First-principles data

compound & case & method & remark & result \\
\hline
amorphous In-Ga oxide (In:Ga = 1:5) & Ga atom (bonded to 5 O at 1.87 to 2.12 Å), defect-free, quenched sample 7 & r2SCAN with semicore states & such values missed their lab check; a learned potential made the glass & ⁷¹Ga quadrupolar coupling constant C_Q 25.5 MHz \\
non-crystalline In–Ga–Zn oxide with [In]:[Ga]:[Zn] = 2:1:3 & Ga atom (bonded to 4 O; 3.80 Å from the defect) at an O vacancy (charge +2; the missing O was bonded to 2 In and 1 Zn; nearest metals Zn at 2.4 Å, Zn at 2.6 Å, In at 2.7 Å, In at 3.0 Å and In at 3.1 Å) & r2SCAN & such values missed their lab check; a learned potential made the glass & ⁷¹Ga quadrupolar coupling constant C_Q 15.5 MHz; η (EFG) 0.68 \\
non-crystalline In–Ga–Zn oxide with [In]:[Ga]:[Zn] = 1:2:1 & Ga atom (with a share of the trapped electrons; neighbours O at 1.85, 1.85 and 1.95 Å; nearest metal In at 2.71 Å; 2.54 Å from the defect) at an O vacancy holding one H (charge -1; as H on metal; the missing O was bonded to 1 In and 2 Ga; nearest metals Ga at 1.9 Å, In at 2.0 Å, Ga at 2.5 Å, Zn at 2.7 Å and In at 3.1 Å) & r2SCAN & such values missed their lab check; a learned potential made the glass; metals trap two of the electrons, and in HSE06 such forms are almost never as stable as charge +1; includes a lasting rearrangement of the glass; the sign means little, as η is near 1 & ⁷¹Ga quadrupolar coupling constant C_Q 11.7 MHz; η (EFG) 0.91 \\
amorphous gallium-zinc oxide (1:1 Ga:Zn) & Ga atom (bonded to 5 O; 2.45 Å from the defect) at an O vacancy holding two H (charge +2; as one H on metal and a hydroxyl; the missing O was bonded to 2 Ga and 1 Zn; nearest metals Ga at 1.7 Å, Ga at 1.9 Å, Zn at 2.3 Å, Zn at 2.7 Å and Ga at 3.4 Å) & LAK on r2SCAN geometries & such values missed their lab check; a learned potential made the glass & ⁷¹Ga quadrupolar coupling constant C_Q -19.6 MHz \\
amorphous In-Ga oxide (In:Ga = 1:1) & Ga atom (bonded to 4 O; 3.98 Å from the defect) (the higher in coupling of 2 such) at an O vacancy (charge 0; the missing O was bonded to 1 In and 2 Ga; nearest metals Ga at 1.5 Å, Ga at 1.7 Å, In at 2.3 Å, In at 3.5 Å and In at 3.6 Å) & HSE06 on r2SCAN geometries & such values missed their lab check; a learned potential made the glass & ⁷¹Ga quadrupolar coupling constant C_Q 22.1 MHz \\
Ga$_{2}$O$_{3}$ (amorphous) & Ga atom (bonded to 4 O; 3.28 Å from the defect) at interstitial H (charge -1; as H on metal; nearest metals Ga at 1.6 Å, Ga at 1.8 Å, Ga at 2.8 Å, Ga at 2.9 Å and Ga at 3.0 Å) & LAK on r2SCAN geometries & such values missed their lab check; a learned potential made the glass; usually not the lowest form at this charge & ⁷¹Ga quadrupolar coupling constant C_Q -14.3 MHz \\
amorphous indium-gallium oxide (2:1 In:Ga) & Ga atom (bonded to 4 O at 1.81 to 1.83 Å), defect-free, melt-quenched sample 3 & r2SCAN with semicore states & such values missed their lab check; a learned potential made the glass & ⁷¹Ga quadrupolar coupling constant C_Q 19.4 MHz \\
amorphous indium-gallium oxide (1:2 In:Ga) & Ga atom (bonded to 4 O at 1.85 to 1.86 Å), defect-free, melt-quenched sample 6 & LAK on r2SCAN geometries & such values missed their lab check; a learned potential made the glass; the sign means little, as η is near 1 & ⁷¹Ga quadrupolar coupling constant C_Q -12.1 MHz \\
amorphous Ga-Zn oxide (Ga:Zn = 2:1) & Ga atom (bonded to 4 O; 3.76 Å from the defect) at an O vacancy (charge +2; the missing O was bonded to 2 Ga and 1 Zn; nearest metals Zn at 1.9 Å, Ga at 1.9 Å, Ga at 3.0 Å, Zn at 3.3 Å and Ga at 3.5 Å) & LAK on r2SCAN geometries & such values missed their lab check; a learned potential made the glass & ⁷¹Ga quadrupolar coupling constant C_Q -15.6 MHz \\
amorphous Ga-Zn oxide (Ga:Zn = 1:2) & Ga atom (neighbours O at 1.87, 1.90, 2.04 and 2.04 Å; H at 1.66 Å; nearest metal Zn at 2.96 Å; 1.66 Å from the defect) at interstitial H (charge -1; as H on metal; nearest metals Ga at 1.7 Å, Zn at 1.7 Å, Ga at 2.6 Å, Zn at 2.9 Å and Zn at 3.3 Å) & HSE06 on r2SCAN geometries & such values missed their lab check; a learned potential made the glass; usually not the lowest form at this charge & ⁷¹Ga quadrupolar coupling constant C_Q -7.2 MHz; η (EFG) 0.65 \\
amorphous In-Ga-Zn oxide (In:Ga:Zn = 2:3:1) & Ga atom (bonded to 4 O; 3.90 Å from the defect) at interstitial H (charge -1; as a hydroxyl; nearest metals Zn at 2.3 Å, Ga at 2.5 Å, In at 2.7 Å, In at 3.0 Å and Ga at 3.1 Å) & r2SCAN & such values missed their lab check; a learned potential made the glass; it may ionize in a larger cell; metals trap two of the electrons, and in HSE06 such forms are almost never as stable as charge +1; includes a lasting rearrangement of the glass & ⁷¹Ga quadrupolar coupling constant C_Q -13.0 MHz; η (EFG) 0.37 \\
non-crystalline In–Ga–Zn oxide with [In]:[Ga]:[Zn] = 3:2:1 & Ga atom (neighbours O at 1.82, 1.83 and 1.88 Å; H at 1.67 Å; nearest metal Ga at 2.78 Å; 1.67 Å from the defect) at an O vacancy holding one H (charge -1; as H on metal; the missing O was bonded to 2 In and 2 Ga; nearest metals Ga at 1.7 Å, Ga at 1.9 Å, In at 2.9 Å, In at 3.4 Å and In at 3.4 Å) & r2SCAN & such values missed their lab check; a learned potential made the glass; it may ionize in a larger cell; metals trap two of the electrons, and in HSE06 such forms are almost never as stable as charge +1; includes a lasting rearrangement of the glass & ⁷¹Ga quadrupolar coupling constant C_Q -23.3 MHz; η (EFG) 0.60 \\